DFT results

clean Ru(0001), reaction [C2H3N3]* + Ru(tmm)(CO)3 → [C2H3N3]Ru(tmm)(CO)2* + CO (Ru(tmm)(CO)3 = tricarbonyl(trimethylenemethane)ruthenium) at a full inhibitor layer of 1,2,4-triazole (bound by triazole → C2H3N3*; 3.8 per nm²), less one molecule per cell,, slab cell with a surface area of 1.57 nm² | r2SCAN+rVV10 (remark: not checked against measurements; other bonds change too) | energy of the separated products relative to the separated reactants: -1.35 eV
the reaction CH3CH* → CH3* + CH* on Al/Rh-terminated RhAl(110) | optB88-vdW//rev-vdW-DF2 (remark: not checked against measurements) | ΔE_rxn (species adsorbed separately): 0.42 eV
decomposition of surface-bound CHC(CF₃)O to surface-bound CC(CF₃)O and hydrogen adatom on Rh(211) | r2SCAN+rVV10//rev-vdW-DF2 (remark: not checked against measurements; the slab's lower magnetic state isn't used) | ΔE_rxn (species adsorbed separately): -0.77 eV
a-SiCN:H with 21 at.% H (modeled as Si₄₆N₃₂C₂₆H₂₈), reaction Si-H + H2O → Si-OH + H2 of one molecule with one Si-H bond, H bound to 1 Si is displaced from Si with 1 H and 3 N ligands, at a single representative 1.46 Å bond | r2SCAN+rVV10 (remark: this method missed its lab check on reaction energies; the glass is a bond-switching model; this glass's gap and easiest reactions may be those of defects) | net reaction energy (zero at infinitely separated molecule and glass, byproduct evolved as free gas, exothermic negative): -0.83 eV